We ran r²SCAN on an O atom (neighbours In at 2.04 Å (which has 6 O), In at 2.10 Å (5 O), In at 2.10 Å (6 O); 2.81 Å from the defect) at an O vacancy holding one H (charge +1; as H on metal; the missing O was bonded to 2 In, 1 Ga and 1 Zn; nearest metals Ga at 1.7 Å, In at 2.2 Å, In at 2.3 Å, Zn at 2.7 Å and Ga at 3.2 Å) in amorphous In-Ga-Zn oxide (In:Ga:Zn = 3:1:1) (remark: such values missed their lab check; a learned potential made the glass; includes a lasting rearrangement of the glass) and found that its ¹⁷O quadrupole coupling constant (C_Q) is 4.49 MHz and its asymmetry parameter η of the electric field gradient tensor is 0.72.